First-principles data

The reaction C3H9Si* + H2 → C3H10Si + H* at a full inhibitor layer of hexamethyldisilazane (bound by SiMe3(NHSiMe3) + H* → SiC3H9* + SiC3H11N; 0.7 per nm²) on methylated a-SiO₂ slab modeling SiOCH, bearing 2.8 Si-CH₃ groups and 1.4 OH groups per nm² (supercell area of 1.45 nm²) was studied in r2SCAN+rVV10 (remark: this method missed its lab check on layers' densities and losses; one patch of a glass that a learned potential made; the slab may have a lower form), where its activation energy from the adsorbed state equals 2.62 eV, its TS energy relative to separated reactants equals 2.55 eV, its ΔEr for forming the adsorbed products from the non-interacting reactants equals 0.91 eV, its net reaction energy with reactants and products at infinite separation equals 1.37 eV and its byproduct desorption energy, E_des equals 0.45 eV.

Within r2SCAN+rVV10, the etch step (*Si)(*SiF)2SiF + MeOH(g) → (*Si)(*SiF)2Si(OCH3) + HF(g) (MeOH replacing F) on fluorine-terminated silicon (110) with one Si-F bond per top-layer atom (in-plane cell area of 1.25 nm²) (remark: this method missed its lab check on barriers) is found to have an activation barrier relative to the adsorbed reactants of 1.19 eV, a barrier height relative to the separated reactants of 0.62 eV, an activation energy of the reverse reaction starting from the adsorbed products of 0.52 eV and an overall activation energy (maximum energy rise from any state to any later state, desorption included) of 1.19 eV.